Computed values

monoclinic HfO2 (P21/c), interstitial Mo, charge +3, spin 1/2, about C1 symmetry / PBEsol on HSE06 geometries / net spin magnetization summed over all Hf sites 0.09 electrons / net spin magnetization summed over all Mo sites 0.62 electrons / net spin magnetization summed over all O sites 0.29 electrons
otherwise hydrogen-covered Si0.75Ge0.25(001)-(2×1) surface, epitaxially strained to the Si lattice parameter (−1.0%), reaction Ge2H6(g) → GeH3* + GeH3* (dissociative adsorption) at the two atoms of one dimer (bare Ge and bare Ge), surface supercell of 2.36 nm² / transition-state theory on HSE06-D3(BJ)//r²SCAN+rVV10 with a ωB97M-V cluster correction (remark: r2SCAN+rVV10 missed its lab check on barriers; one random arrangement of the alloy) / log10 of the reaction rate per free site in s⁻¹ from the gas at 1 Torr and 400 °C -2.2 / log10 of the reaction rate per free site in s⁻¹ from the gas at 1 Torr and 600 °C -1.2 / log10 of the reaction rate per free site in s⁻¹ from the gas at 1 Torr and 800 °C -0.6 / log10 of the reaction rate per free site in s⁻¹ from the gas at 1 Torr and 1000 °C -0.1 / log₁₀ of the first-order rate constant for reaction from the adsorbed state, in s⁻¹, at 400 °C 4.5 / log₁₀ of the first-order rate constant for reaction from the adsorbed state, in s⁻¹, at 600 °C 6.3
graphene-supported Pd_4 cluster, lowest in energy among the heaped or upright isomers / r²SCAN+rVV10 / minimum Pd-Pd interatomic distance in the cluster 2.56 angstrom / shortest distance to a surface C atom 2.29 angstrom / Bader net charge on the supported cluster (positive = electron-deficient) 0.25 e / net spin magnetization of the cluster by Hirshfeld partitioning 1.8 μB / adhesion energy relative to the free cluster frozen in its supported geometry (positive = bound) 1.72 eV
near-interfacial O vacancy in the Al2O3/GaAs(001) heterostructure (Ga-terminated substrate), 1.1 Å into the amorphous Al2O3 from interface 1, the upper cation-terminated (001) face of GaAs against Al2O3, total charge +1, reaction: H in the O vacancy → the vacancy + H on a nearby anion / r²SCAN + transition-state theory with a kT/h prefactor (remark: one path at one site in one model; not checked against measurements) / common logarithm of the forward rate coefficient in s⁻¹, with zero-point correction, at 125 °C -3.8 / common logarithm of the forward rate coefficient in s⁻¹, with zero-point correction, at 400 °C 3.2 / log10 k_r (s⁻¹, ZPE-corrected, T = 125 °C) 7.1 / log10 k_r (s⁻¹, ZPE-corrected, T = 400 °C) 9.7
m-ZrO2 (111) slab in vacuum (P21/c, 8 cation layers), 4 H2O adsorbed on each surface per 49 Å² cell / LDA on r²SCAN+rVV10 geometries (remark: not checked against measurements) / relative energy ΔE taking the bulk m-phase (P21/c) and isolated H2O at 0 K as zero -98.7 meV per cation
15.5 O atoms per nm² between two CsCl-type NiAl(110) crystals, bottom-to-top order, close-packed directions parallel / r2SCAN meta-GGA (remark: an idealized interface; a lower structure may exist) / net Bader charge per unit area of the O -27.3 e/nm²
ferroelectric LiNbO3 (R3c), sodium-for-lithium substitution / r2SCAN meta-GGA / N_unpaired (q = +4) 0.0 / N_unpaired (q = +3) 1 / N_unpaired (q = +2) 0.0 / N_unpaired (q = 0) 0.0
*CH3C(CH)CH2 → *CH3C(CH)CH + *H on the Al/Rh-terminated RhAl(110) facet / rev-vdW-DF2 / C-H bond length in the transition state (breaking bond) 1.70 angstrom / rigid-slab imaginary frequency at the first-order saddle point, given as a positive number 765 1/cm / transition-state net Bader charge of the adsorbate -1.29 e / ZPE correction to E_a,fwd -0.14 eV
gas-phase reaction RuCl4 → RuCl3 + Cl / a collision-limit estimate on CCSD(T)//PBE0-D3(BJ) (remark: not checked against measurements; a ground state's spin is unsure; the program warned about an electronic state) / upper bound on log10(k∞/s⁻¹) at 200 °C -9.2 / upper bound on log10(k∞/s⁻¹) at 300 °C -4.4 / upper bound on log10(k∞/s⁻¹) at 400 °C -1.1
amorphous In-Zn oxide (In:Zn = 1:3), O atom (bonded to 1 In and 3 Zn at 1.96 to 2.14 Å), defect-free, quenched sample 2 / LAK on r²SCAN geometries (remark: such values missed their lab check; a learned potential made the glass) / ¹⁷O quadrupolar coupling constant C_Q -1.34 MHz
ZnEt2 adsorbed on Ru(0001), with a quarter layer of O in hcp hollows (2×2), molecular adsorption, coverage 0.57 nm⁻² / rev-vdW-DF2 (remark: not checked against measurements; at best metastable, as a reacted form is lower in r2SCAN+rVV10) / ΔE_ads (negative means binding) -1.17 eV
zinc-blende GaAs (F-43m), Ni on Ga's site, charge -1, 2 unpaired electrons, no free-carrier scattering, 1e20 defects/cm³ / PBEsol (partly with r²SCAN force constants) + T-matrix and Boltzmann transport (remark: the same calculation in r2SCAN missed its lab check on dopants that give free carriers; the defect's scattering is probably a little low; leaves out scattering by the defect's spin or reorientation; from a small supercell, whose images affect the defect strongly; sensitive to a small gap between the defect's levels) / mean inverse phonon lifetime at 0.5 THz from defect-induced force-constant changes alone 0.53 ns⁻¹ / mean inverse phonon lifetime at 1 THz from defect-induced force-constant changes alone 49 ns⁻¹ / mean inverse phonon lifetime at 1.5 THz from defect-induced force-constant changes alone 85 ns⁻¹ / mean inverse phonon lifetime at 2 THz from defect-induced force-constant changes alone 39 ns⁻¹ / mean inverse phonon lifetime at 3 THz from defect-induced force-constant changes alone 32 ns⁻¹ / mean inverse phonon lifetime at 4 THz from defect-induced force-constant changes alone 5.1 ns⁻¹
dissociation of Co(O)H into CoH and O in the gas phase / r²SCAN-D4//ωB97X-D3(BJ) (remark: not checked against measurements) / bond dissociation energy at 0 K 4.42 eV
otherwise bare GaN(11-20), reaction NH2* → NH* + H* (decomposition of an adsorbed fragment; the group's H moves to a surface N atom that is three or more bonds from its site, and its N atom bonds to a surface Ga atom that is two bonds from its site) at two bonded surface atoms (Ga-NH2 and N-H), surface supercell of 1.14 nm² / ωB97M-V//r²SCAN+rVV10 (remark: not checked against measurements) / reaction energy 1.78 eV / ΔE_r to the product at the lowest-energy site found 1.56 eV
oxygen interstitial (O_i) in a-In-Ga-Zn-O with In:Ga:Zn = 1:2:1, at a site where it rests at charge 0 as a peroxide ion, with O bonded to Zn at 2.00 Å, Zn at 2.03 Å, Zn at 2.14 Å, and O bonded to Ga at 2.03 Å / HISS (remark: a learned potential made the glass; not checked against measurements, and a related check on crystals missed; a single hole may be bound too weakly; one site in one model) / effective two-electron correlation energy (U_eff) -1.39 eV
β-Ga2O3 (C2/m), S on O's site next to a vacancy of O, charge 0, on the O site with 3 Ga at 1.84 to 1.94 Å / r2SCAN meta-GGA / atoms-in-molecules (AIM) charge of one oxygen atom 3.3 Å from the defect's center -1.30 e / atoms-in-molecules (AIM) charge of one gallium atom 3.3 Å from the defect's center 1.87 e / atoms-in-molecules (AIM) charge of one gallium atom 3.4 Å from the defect's center 1.89 e / atoms-in-molecules (AIM) charge of one oxygen atom 3.7 Å from the defect's center -1.31 e / average partial charge from Bader analysis of 3 oxygen atoms 3.8 Å away from the defect center -1.30 e / average partial charge from Bader analysis of 2 oxygen atoms 3.9 Å away from the defect center -1.30 e
process LaHCl2(g) + e⁻ → LaCl2(g) + H⁺(g) + 2e⁻ / CCSD(T)//ωB97X-D3(BJ) (remark: not checked against measurements) / reaction threshold energy from thermochemistry at 0 K 16.50 eV
Si–Cl bond-breaking reaction in water between HF and the SiH(SiH3)2–Cl cluster model of halogen-etched Si, explicit solvation by 3 further H2O, 1 mol dm⁻³ etchant, by an associative mechanism / ωB97M-V/SMD//B3LYP-D4 (remark: this method missed its lab check; in ωB97M-V/SMD it lies below a neighboring minimum, so is no barrier from that side) / free energy of the second transition state (Si–Cl bond breaking and hydrogen transfer) with respect to the isolated reactants at 25 °C -0.3 kJ mol⁻¹
dissociation of adsorbed OH into adsorbed H and O on Cu(111) / optB88-vdW//rev-vdW-DF2 (remark: not checked against measurements) / ΔE_rxn (species adsorbed separately) 0.58 eV
Σ83 (119)[1-10] symmetric tilt grain boundary in rock-salt ZrN / r2SCAN meta-GGA (remark: not checked against measurements; the cut leaves faces that lie above the crystal's plain ones) / work of separation (W_sep) 1.56 J m⁻²
gas-phase dissociation RhMe3 → RhMe2 + CH3 / CCSD(T)//ωB97X-D3(BJ) (remark: not checked against measurements) / bond dissociation energy at 0 K 2.55 eV
O interstitial near the amorphous Al2O3/amorphous InGa3Zn2O8 interface, 1.2 Å into the amorphous Al2O3 from interface 2, bonded to 1 Ga + 1 O + 1 Zn at charge +2, bonded to 2 Al + 1 Zn at charge -2 / HISS (remark: one site in one model; shallow levels aren't counted; includes a wider rearrangement of the stack; its depth differs with its charge) / energetically favored charge state with the Fermi level at the top of the valence band of amorphous InGa3Zn2O8 2 e / charge state of lowest formation energy at the conduction band minimum of amorphous InGa3Zn2O8 -2 e
W (Im-3m), free-standing 0.67 nm thick (110) film, 3 atomic layers, with 7 O atoms/nm² adsorbed in an ordered layer on the top face / PBEsol on rescaled r²SCAN geometries / density of states at the Fermi energy per conductor atom 0.791 states/(eV atom)
clean Co(0001), ordered monolayer of the phosphonic acid C4H11O3P (R-PO(OH)2 → RPO3H* + ½ H2, R = butyl), 1-molecule cell, 3.81 molecules/nm² / BEEF-vdW on rev-vdW-DF2 geometries (remark: not checked against measurements; uncertain by about 0.2 μB) / change in spin moment of the ferromagnetic slab upon adsorption 0.1 μB per molecule
clean RuAl(110) surface after uptake of 8.0 N atoms/nm², reaction N(g) → N(surface), cell area 1.00 nm² / RPBE//r²SCAN+rVV10 (remark: r2SCAN+rVV10 missed its lab check; r2SCAN+rVV10's magnetism here may be an artefact; this coverage is unstable against its neighbours, or a lower structure was missed) / mean reaction energy between zero coverage and this coverage -4.95 eV
Si(110) with a monolayer of H (one on each outermost Si atom), etch step (*Si)(*SiH)SiF2 + HF(g) + H2O(g) → (*Si)SiF3 + *SiH2 + H2O(g) (HF breaking the Si-Si chain bond, with H2O as the proton's relay; once the site has reacted with 1 HF), in-plane cell area of 1.25 nm² / HSE06-D3(BJ)//r²SCAN+rVV10 with a ωB97M-V cluster correction (remark: r2SCAN+rVV10 missed its lab check on barriers; a lower path may exist) / energy barrier from the adsorbed reactants to the transition state 1.58 eV / barrier height relative to the separated reactants 0.84 eV / E_a,rev (from adsorbed products) 1.75 eV
YCo2Si2 (I4/mmm), r2SCAN-optimized geometry / r²SCAN with spin–orbit coupling / average Fermi velocity 5.04 ×10⁵ m/s
amorphous multicomponent oxide with In, Ga and Zn cations in a mole ratio of 3:2:1, O atom (bonded to 2 Ga and 2 Zn; 3.02 Å from the defect) at interstitial H (charge -1; as a hydroxyl; nearest metals Zn at 2.6 Å, Ga at 2.6 Å, In at 2.8 Å, Ga at 2.9 Å and Zn at 3.3 Å) / LAK on r²SCAN geometries (remark: such values missed their lab check; a learned potential made the glass; metals trap two of the electrons, and in HSE06 such forms are almost never as stable as charge +1; includes a lasting rearrangement of the glass) / ¹⁷O quadrupolar coupling constant C_Q -2.97 MHz
amorphous SiO2 with 2.1 OSiMe3 and 2.1 OH per nm², O atom (in C2H4O2; bonded to C, and to Si of the surface) of reacted acetic acid (turned into C3H7O2 (with CH3 from the slab, on Si)), 0.69 nm⁻² coverage / PBEsol ΔSCF on r²SCAN+rVV10 geometries (remark: not checked against measurements; one small patch, and a learned potential made the glass; the surface is metastable, as it has a lower form; other products may be lower) / O 1s CLS vs. C-bonded O in gas-phase AcOH -1.69 eV
Y,Si-codoped polar orthorhombic (Pca2_1) HfO2 with Y on 6.25% and Si on 3.12% of the cation sites and compensating vacancies on 1.56% of the O sites, 0 GPa, Hf29Y2SiO63 quasirandom supercell, single configuration, single domain, 1-axis on the long axis, 3-axis on the polarization vector as defined from cubic fluorite / DFT-LDA (remark: not checked against measurements) / elastic stiffness constant C11 369 GPa / elastic stiffness constant C22 387 GPa / elastic stiffness constant C33 388 GPa / elastic stiffness constant C23 133 GPa / elastic stiffness constant C13 127 GPa / elastic stiffness constant C12 150 GPa
adsorbed TaI2 on ε-TaN(10-11) (N termination) / optB88-vdW//rev-vdW-DF2 (remark: the same calculation in rev-vdW-DF2 missed its lab check; some starts fell apart, so it may be short-lived) / E_form (ref. Ta(s), HI(g), H2(g)) -3.97 eV
the gas-phase dissociation Se(NH2)2⁻ → Se(NH2) + NH2⁻ / ωB97M-V//ωB97X-D3(BJ) (remark: not checked against measurements; the ion is at best metastable; a dipole-bound anion wouldn't show in this basis) / energy change on dissociation at 0 K 1.33 eV